First-principles data

With DFT (PBEsol), we obtain for ZrBi2Ag2O4Se2 (No. 139) ((001) biaxial strain, ε = -1.5%) a mean electron effective mass of 0.24 electron masses. Calculations on TiAu4 (I4/m) (+3% uniaxial strain along [110], other dimensions held) with r2SCAN meta-GGA yield a density of states within about 0.2 eV of the Fermi level of 0.643 states/eV per atom, an energy relative to the unstrained cell of 9.001 meV/atom and a uniaxial stress, positive in tension of 5.375 GPa. Calculations on Mg2NiGaO6 (R3) (+0.5% biaxial strain in the (0001) plane) with r2SCAN meta-GGA yield a net magnetic moment of 0.10 μB per atom. With SevenNet-l3i5 (machine-learned potential), we obtain for BaMg2LaCo (P4/mmm) a shear modulus (Hill average) of 10.54 GPa, a Young's modulus (Hill average) of 28.61 GPa, an elastic constant C11 of 56.67 GPa, an elastic constant C12 of 10.49 GPa, an elastic constant C13 of 22.91 GPa and an elastic constant C33 of 86.02 GPa. With r2SCAN meta-GGA, we obtain for Ni4Rh (No. 139) ((001) biaxial strain, ε = +1%) a net magnetic moment of 0.79 μB per atom. With HLE17, we obtain for CO2 (Pa-3) a mean electron effective mass of 0.82 electron masses. With DFT (PBEsol), we obtain for Zn4P6N12S (No. 217) (uniaxially strained by -4.5% along [111]) an energy relative to the unstrained cell of 18.14 meV/atom and a uniaxial stress, positive in tension of -10.23 GPa. With DFT (PBEsol), we obtain for PdRhAs (No. 189) (uniaxially strained by +1% along [0001]) a density of states within about 0.2 eV of the Fermi level of 0.281 states/eV per atom, an energy relative to the unstrained cell of 0.452 meV/atom and a uniaxial stress, positive in tension of 1.173 GPa. Calculations on ST12 Si with DFT (PBEsol) yield an onset of strong absorption (10 per μm) of 1.665 eV, a reflectance at 589 nm of 61.38 %, a refractive index at 589 nm of 7.100, an extinction coefficient at 589 nm of 2.816, a refractive index at 193 nm of 0.649 and an extinction coefficient at 193 nm of 2.694. Measurements on Si (Fd-3m) find a refractive index of 3.5 (at 1300 nm). With HSE06 hybrid DFT, we obtain for BiGa2Ir4Nb4Sb (No. 82) (+2.25% shear deformation between [110] and [001]) a computed band gap of 1.03 eV. Calculations on Ni3Pt3Ti2 (No. 47) with r2SCAN meta-GGA yield a lattice constant a of 3.716 Å, a lattice constant b of 3.796 Å, a lattice constant c of 7.563 Å, a density of 13.34 g/cm³, a mean distance to the nearest neighbour of 2.617 Å and a shortest distance from Pt to its first shell of neighbours of 2.601 Å. With DFT (PBEsol), we obtain for Hf2TiSiC4 (P3m1) (P3m1 order with 40% unlike pairs) a volume of 13.5 Å³ per atom. Calculations on Cu2CdSe4 (I41/a) with vdW-DF-cx yield a volume of 21.0 Å³ per atom. With AM05, we obtain for Pd9Fe2Hf (No. 123) a density of states within about 0.4 eV of the Fermi level of 0.899 states/eV per atom, a spin polarisation near the Fermi level of -38.94 % and a largest spin moment on one atom of 3.312 μB. With r2SCAN meta-GGA, we obtain for Mn4Sr2Si3Ge (No. 38) (P = 6 GPa) (remark: doubtful: the cells may be in different spin or electronic states, so their differences needn't come from the stated change) a net magnetic moment of 0.93 μB per atom. Calculations on Y3Pd2Al7 (R-3m) with r²SCAN+rVV10 yield a computed band gap of 0.00 eV. With DFT (PBEsol), we obtain for Ba2CaTe3 (P-3m1) (remark: without LO-TO splitting) a highest zone-center phonon frequency of 186 cm⁻¹. With mBJ, we obtain for ZrBiLaSrO6 (No. 146) an onset of strong absorption (10 per μm) of 5.089 eV, a reflectance at 589 nm of 11.92 %, a refractive index at 589 nm of 2.055, an extinction coefficient at 589 nm of 0.000, a refractive index at 193 nm of 2.534 and an extinction coefficient at 193 nm of 1.166. With r2SCAN meta-GGA, we obtain for CaBSbO5 (No. 152) (remark: doubtful) a hole mass (harmonic mean over directions) of 1.738 m_e. Calculations on Sr4Sb2S (No. 139) with DFT (PBEsol) yield a volume of 35.8 Å³ per atom. With MACE-MPA-0 (machine-learned potential), we obtain for Bi6O8Se (R-3) an elastic constant C44 of 13.85 GPa, a Poisson's ratio (Hill average) of 0.222, a longitudinal speed of sound in a polycrystal of 2.434 km/s, a transverse speed of sound in a polycrystal of 1.455 km/s and an elastic Debye temperature of 178.8 K. Calculations on BiAg3Se4 (No. 121) with PET-OMat-S (machine-learned potential) yield a lowest optical phonon at the zone centre (negative if imaginary) of 34.37 cm⁻¹. With LDA (VWN), we obtain for AlCuCoRu (No. 99) (+6.75% shear deformation between [001] and [110]) a density of states within about 0.2 eV of the Fermi level of 1.317 states/eV per atom, a mean Fermi velocity of 2.374 10⁵ m/s, a spin polarisation near the Fermi level of -30.87 % and a largest spin moment on one atom of 0.865 μB. With PBEsol+D3, we obtain for AlKTe2 (No. 15) a computed smallest direct gap of 2.264 eV.